Computed values

At the r2SCAN+rVV10 level, a C atom (bonded to H and 2 C, and to Ru of the surface; one of 3 alike) of intact adsorbed ZrCp(NMe2)3 on bare Ru(0001) surface (θ = 0.99 nm⁻²) (remark: partly dissociated, with a bond stretched by over 18%) shows a bond length C-H of 1.08 Å, a shortest bond length C-C of 1.43 Å, a longest bond length C-C of 1.49 Å, a bond length C-Ru (to the surface) of 2.19 Å and a height above the adsorbate-free surface's top heavy atom of 2.1 Å.